First-principles data

When a film of cubic ZnS (110) on Sc<sub>2</sub>S<sub>3</sub> (001) is calculated with r²SCAN+rVV10 with HSE06 band edges, the valence band offset ΔE<sub>v</sub> (positive if lower in the substrate) is -0.157 eV and the conduction band offset ΔE<sub>c</sub> (positive if lower in the substrate) is 1.31 eV.

We ran r²SCAN+rVV10 with HSE06 band edges on a film of hexagonal CuAlO<sub>2</sub> (11-20) on CaPdF<sub>6</sub> (01-12) and found that its valence band offset ΔE<sub>v</sub> (positive if lower in the substrate) is 2.00 eV and its conduction band offset ΔE<sub>c</sub> (positive if lower in the substrate) is 1.07 eV.

We ran r²SCAN+rVV10 with HSE06 band edges on I4/mcm Ba3TiS5(001) on Pm-3m SrZrO3(100) and found that its valence band offset ΔE<sub>v</sub> (positive if lower in the substrate) is 2.78 eV and its conduction band offset ΔE<sub>c</sub> (positive if lower in the substrate) is 0.139 eV.

We ran r²SCAN+rVV10 with HSE06 band edges on I-42d AgInSe2(110) on F-43m CdS(110) and found that its valence band offset ΔE<sub>v</sub> (positive if lower in the substrate) is 0.959 eV and its conduction band offset ΔE<sub>c</sub> (positive if lower in the substrate) is -0.268 eV.

We ran r²SCAN+rVV10 with HSE06 band edges on a film of MgCl<sub>2</sub> (0001) on ZnSiO<sub>3</sub> (100), coincidence cell 3 and found that its valence band offset ΔE<sub>v</sub> (positive if lower in the substrate) is -1.79 eV and its conduction band offset ΔE<sub>c</sub> (positive if lower in the substrate) is -0.333 eV.

We ran r²SCAN+rVV10 with HSE06 band edges on a film of NaBr (100) on Al<sub>4</sub>CO<sub>4</sub> (010) and found that its valence band offset ΔE<sub>v</sub> (positive if lower in the substrate) is -0.453 eV and its conduction band offset ΔE<sub>c</sub> (positive if lower in the substrate) is -0.324 eV.

When P4/mmm K2PdCl4(001) on R-3c IrF3(10-11) is calculated with r²SCAN+rVV10 with HSE06 band edges, the valence band offset ΔE<sub>v</sub> (positive if lower in the substrate) is -1.25 eV and the conduction band offset ΔE<sub>c</sub> (positive if lower in the substrate) is -1.43 eV.

We ran r²SCAN+rVV10 with HSE06 band edges on a film of KCl (100) on K<sub>2</sub>S<sub>3</sub> (110) and found that its valence band offset ΔE<sub>v</sub> (positive if lower in the substrate) is -2.81 eV and its conduction band offset ΔE<sub>c</sub> (positive if lower in the substrate) is 1.42 eV.

When R-3m KSmS2(0001) on R-3c Ba3W2O9(11-23) is calculated with r²SCAN+rVV10 with HSE06 band edges (remark: 4f levels left out), the valence band offset ΔE<sub>v</sub> (positive if lower in the substrate) is 3.18 eV and the conduction band offset ΔE<sub>c</sub> (positive if lower in the substrate) is 1.35 eV.

When a film of MgCl<sub>2</sub> (0001) on rhombohedral InSe (0001) is calculated with r²SCAN+rVV10 with HSE06 band edges, the valence band offset ΔE<sub>v</sub> (positive if lower in the substrate) is -3.27 eV and the conduction band offset ΔE<sub>c</sub> (positive if lower in the substrate) is 2.61 eV.

When a film of SrS (100) on PtS (001), coincidence cell 2 is calculated with r²SCAN+rVV10 with HSE06 band edges, the valence band offset ΔE<sub>v</sub> (positive if lower in the substrate) is 0.243 eV and the conduction band offset ΔE<sub>c</sub> (positive if lower in the substrate) is 2.09 eV.

We ran r²SCAN+rVV10 with HSE06 band edges on a film of MgCl<sub>2</sub> (0001) on PbS (111) and found that its valence band offset ΔE<sub>v</sub> (positive if lower in the substrate) is -5.08 eV and its conduction band offset ΔE<sub>c</sub> (positive if lower in the substrate) is 1.47 eV.

Measurements on the interface of ZnO with Al2O3 find a valence band offset of 0 eV (in size, ZnO is Al-doped). We ran r²SCAN+rVV10 with HSE06 band edges on a film of ZnO (10-10) on rhombohedral Al<sub>2</sub>O<sub>3</sub> (01-12) and found that its valence band offset ΔE<sub>v</sub> (positive if lower in the substrate) is 1.48 eV and its conduction band offset ΔE<sub>c</sub> (positive if lower in the substrate) is -4.19 eV.

We ran r²SCAN+rVV10 with HSE06 band edges on Fm-3m SrCl2(110) on I222 Ag2BaSnS4(001) and found that its valence band offset ΔE<sub>v</sub> (positive if lower in the substrate) is -2.89 eV and its conduction band offset ΔE<sub>c</sub> (positive if lower in the substrate) is 2.43 eV.

We ran r²SCAN+rVV10 with HSE06 band edges on a film of LiBr (100) on CuGaSe<sub>2</sub> (110), coincidence cell 2 and found that its valence band offset ΔE<sub>v</sub> (positive if lower in the substrate) is -2.04 eV and its conduction band offset ΔE<sub>c</sub> (positive if lower in the substrate) is 2.73 eV.

When a film of La<sub>2</sub>Sn<sub>2</sub>O<sub>7</sub> (100) on hexagonal GaN (11-20) is calculated with r²SCAN+rVV10 with HSE06 band edges, the valence band offset ΔE<sub>v</sub> (positive if lower in the substrate) is -0.998 eV and the conduction band offset ΔE<sub>c</sub> (positive if lower in the substrate) is 0.243 eV.

When Fm-3m CaF2(110) on P4/nmm BiOCl(001), fit 2 is calculated with r²SCAN+rVV10 with HSE06 band edges, the valence band offset ΔE<sub>v</sub> (positive if lower in the substrate) is -0.734 eV and the conduction band offset ΔE<sub>c</sub> (positive if lower in the substrate) is 5.40 eV.

We ran r²SCAN+rVV10 with HSE06 band edges on a film of HfSiO<sub>4</sub> (100) on tetragonal PbTiO<sub>3</sub> (100) and found that its valence band offset ΔE<sub>v</sub> (positive if lower in the substrate) is -1.16 eV and its conduction band offset ΔE<sub>c</sub> (positive if lower in the substrate) is 3.27 eV.

We ran r²SCAN+rVV10 with HSE06 band edges on a film of NaBr (100) on BaBiO<sub>3</sub> (010), coincidence cell 3 and found that its valence band offset ΔE<sub>v</sub> (positive if lower in the substrate) is -1.63 eV and its conduction band offset ΔE<sub>c</sub> (positive if lower in the substrate) is 3.12 eV.

When a film of AlF<sub>3</sub> (0001) on ZnSnF<sub>6</sub> (01-12), coincidence cell 2 is calculated with r²SCAN+rVV10 with HSE06 band edges, the valence band offset ΔE<sub>v</sub> (positive if lower in the substrate) is -1.52 eV and the conduction band offset ΔE<sub>c</sub> (positive if lower in the substrate) is 2.90 eV.

When a film of Li<sub>2</sub>S (110) on ZnSiAs<sub>2</sub> (101), coincidence cell 2 is calculated with r²SCAN+rVV10 with HSE06 band edges, the valence band offset ΔE<sub>v</sub> (positive if lower in the substrate) is -1.70 eV and the conduction band offset ΔE<sub>c</sub> (positive if lower in the substrate) is 0.928 eV.

Measurements on the interface of BaSnO3 with LaInO3 (perovskite) find a conduction band offset of 1.6 eV (in size, approximate). When Pnma LaInO3(100) on Pm-3m BaSnO3(110) is calculated with r²SCAN+rVV10 with HSE06 band edges, the valence band offset ΔE<sub>v</sub> (positive if lower in the substrate) is 0.429 eV and the conduction band offset ΔE<sub>c</sub> (positive if lower in the substrate) is 2.19 eV.

When a film of ZnF<sub>2</sub> (100) on AgInTe<sub>2</sub> (110) is calculated with r²SCAN+rVV10 with HSE06 band edges, the valence band offset ΔE<sub>v</sub> (positive if lower in the substrate) is -4.35 eV and the conduction band offset ΔE<sub>c</sub> (positive if lower in the substrate) is 1.00 eV.

Measurements on the interface of Si with ZnS find a valence band offset of 1.7 eV (in size, (001) face, Si(001) substrate). We ran r²SCAN+rVV10 with HSE06 band edges on a film of cubic ZnS (110) on Si (100), coincidence cell 3 and found that its valence band offset ΔE<sub>v</sub> (positive if lower in the substrate) is -1.78 eV and its conduction band offset ΔE<sub>c</sub> (positive if lower in the substrate) is 0.513 eV.

We ran r²SCAN+rVV10 with HSE06 band edges on a film of Fe<sub>2</sub>O<sub>3</sub> (0001) on rhombohedral Al<sub>2</sub>O<sub>3</sub> (0001) and found that its valence band offset ΔE<sub>v</sub> (positive if lower in the substrate) is 0.866 eV and its conduction band offset ΔE<sub>c</sub> (positive if lower in the substrate) is -3.89 eV.

We ran r²SCAN+rVV10 with HSE06 band edges on a film of orthorhombic CaSnO<sub>3</sub> (001) on CuInSe<sub>2</sub> (110) and found that its valence band offset ΔE<sub>v</sub> (positive if lower in the substrate) is -2.82 eV and its conduction band offset ΔE<sub>c</sub> (positive if lower in the substrate) is 0.651 eV.

We ran r²SCAN+rVV10 with HSE06 band edges on a film of InP (110) on Cu<sub>3</sub>NbSe<sub>4</sub> (110) and found that its valence band offset ΔE<sub>v</sub> (positive if lower in the substrate) is 0.0384 eV and its conduction band offset ΔE<sub>c</sub> (positive if lower in the substrate) is -0.728 eV.

We ran r²SCAN+rVV10 with HSE06 band edges on F-43m CdSe(100) on Pnma Sb2Se3(100) and found that its valence band offset ΔE<sub>v</sub> (positive if lower in the substrate) is 0.258 eV and its conduction band offset ΔE<sub>c</sub> (positive if lower in the substrate) is 0.307 eV.

When a film of La<sub>2</sub>Hf<sub>2</sub>O<sub>7</sub> (110) on PbSe (110) is calculated with r²SCAN+rVV10 with HSE06 band edges, the valence band offset ΔE<sub>v</sub> (positive if lower in the substrate) is -2.47 eV and the conduction band offset ΔE<sub>c</sub> (positive if lower in the substrate) is 3.13 eV.

We ran r²SCAN+rVV10 with HSE06 band edges on a film of BaF<sub>2</sub> (111) on ThO<sub>2</sub> (111) and found that its valence band offset ΔE<sub>v</sub> (positive if lower in the substrate) is -2.48 eV and its conduction band offset ΔE<sub>c</sub> (positive if lower in the substrate) is 0.322 eV.

When a film of BaCl<sub>2</sub> (001) on Li<sub>2</sub>S (111) is calculated with r²SCAN+rVV10 with HSE06 band edges, the valence band offset ΔE<sub>v</sub> (positive if lower in the substrate) is -1.47 eV and the conduction band offset ΔE<sub>c</sub> (positive if lower in the substrate) is 0.458 eV.

When a film of ScPO<sub>4</sub> (100) on MgTe<sub>2</sub>O<sub>5</sub> (110) is calculated with r²SCAN+rVV10 with HSE06 band edges, the valence band offset ΔE<sub>v</sub> (positive if lower in the substrate) is -2.10 eV and the conduction band offset ΔE<sub>c</sub> (positive if lower in the substrate) is 1.34 eV.